[r²SCAN] La3HfBi5 in P63/mcm, Nb substituting for Hf, 1 in 4: ΔE_sub = 1.02 eV
[GGA-PBEsol] monoclinic HfSi2 (hafnium disilicide) in #15, silver atom occupying a hafnium lattice site, 1 out of 10: ΔE_sub = 3.99 eV
[SCAN] hexagonal intermetallic Rh2Al5 in #194, gallium atom occupying an aluminum lattice site (next to 6 Al and 6 Rh), 1 out of 20 (remark: doubtful: it includes the strain energy of another functional's geometry): ΔE_sub = 0.65 eV
[PET-MAD-S 1.6 (machine-learned potential)] orthorhombic barium bismuth oxide (Ba2Bi2O7) in #74, cesium atom occupying a barium lattice site (site 2 of 2), 1 out of 8: ΔE_sub = 5.00 eV
[HSE] La5Ga2 in C2/c, Si substituting for Ga, 1 in 8: ΔE_sub = -0.24 eV
[r2SCAN+rVV10] two-layer pseudowollastonite (monocalcium silicate), tin atom occupying a silicon lattice site (site 1 of 2), 1 out of 6: ΔE_sub = 5.64 eV
[GGA-PBEsol] rhombohedral calcium rhodium antimonide (CaRhSb2) in #160, bismuth atom occupying an antimony lattice site (site 2 of 2), 1 out of 16: ΔE_sub = 0.37 eV
[SCAN+rVV10] tetragonal tin mercury selenide (SnHg3Se4) in #121, gold atom occupying a mercury lattice site (site 2 of 2), 1 out of 12 (remark: doubtful: it includes the strain energy of another functional's geometry): ΔE_sub = 0.38 eV
[LDA] orthorhombic Cd2SnO4 (dicadmium stannate) in #55, phosphorus atom occupying an oxygen lattice site (5-fold site), 1 out of 16 (remark: doubtful: it includes the strain energy of another functional's geometry): ΔE_sub = 5.40 eV
[LDA] wurtz-stannite Cu2HgS4Si, zinc atom occupying a mercury lattice site, 1 out of 4 (remark: doubtful: it includes the strain energy of another functional's geometry): ΔE_sub = -1.08 eV
[GGA-PBEsol] ZnAl2O4 spinel in Fd-3m, Zr substituting for Zn, 1 in 8: ΔE_sub = 1.88 eV
[mBEEF] In3Ga5Se6S2 in Pm, Zn substituting for Ga (site 4 of 5), 1 in 10 (remark: doubtful: it includes the strain energy of another functional's geometry): ΔE_sub = 0.80 eV
[HSE] hexagonal intermetallic BaMg6Zn4 in #187, indium atom occupying a zinc lattice site (8-fold site), 1 out of 12: ΔE_sub = -0.36 eV
[LDA] orthorhombic BiIO4 in #29, hydrogen atom occupying an oxygen lattice site (site 2 of 4), 1 out of 16 (remark: doubtful: it includes the strain energy of another functional's geometry): ΔE_sub = 3.24 eV
[r2SCAN+rVV10] R-diniobium pentoxide, selenium atom occupying an oxygen lattice site (next to 3 Nb), 1 out of 30: ΔE_sub = 4.98 eV
[HSE] Bi2I2SSe, tellurium atom occupying an iodine lattice site (site 2 of 2) in a sheet, 1 out of 12: ΔE_sub = 1.70 eV